First-principles data

an isolated W adatom on a pseudomorphic Rh monolayer on Cu(111) was studied in transition-state theory on r2SCAN+rVV10 (remark: not checked against measurements; the program warned about an electronic state; the slab's magnetism may be an artefact; the added element's arrangement is assumed; the prefactor is assumed, and may be tenfold off), where its rate per path of hopping in the easiest direction (25 °C) equals 3.2e+08 s⁻¹, its rate per path of hopping in the easiest direction (100 °C) equals 2.9e+09 s⁻¹, its rate per path of hopping in the easiest direction (250 °C) equals 3.9e+10 s⁻¹ and its rate per path of hopping in the easiest direction (400 °C) equals 1.8e+11 s⁻¹.